Formula, Space group, Theory, Distance to the next valence band [eV]
Na2In2Te3Se, C2, r2SCAN+rVV10, 0.34
Ba4BiPBr2, P2/m, r2SCAN+rVV10, 0.27
orthorhombic dithallium dicadmium sulfate, -, r²SCAN, 0.00
La3Zn3SbSi2O14, P321, r²SCAN, 0.00
In4GaBr5, I4/m, r2SCAN+rVV10, 0.60
Li2La2O2TeSe, P4mm, r²SCAN, 0.00
Tb2Au5F21, P-1, r²SCAN, 0.00
LiSr2TaN3F, Pbca, r²SCAN, 0.00